Simulation summary

Br6CsCuOs [P312] | r2SCAN+rVV10 | Cu atomic magnetic moment μ(Cu) 0.32 μB | Os atomic magnetic moment μ(Os) 0.94 μB | Br atomic magnetic moment μ(Br) 0.06 μB
In3Pt2Y [P6/mmm] | r2SCAN | imaginary part of the interband dielectric function at 3 eV 13 | imaginary part of the interband dielectric function at 5 eV 6.3
Ag4F4S [C2/m] | r2SCAN | Re εr at 633 nm wavelength -0.81 | imaginary part of the dielectric constant at a wavelength of 633 nm 2.6
AgBrClCs [P4/nmm] | r2SCAN+rVV10 | formation energy relative to the convex hull 16 meV/atom | cohesive energy 3.06 eV per atom | crystal density 4.47 g/cm^3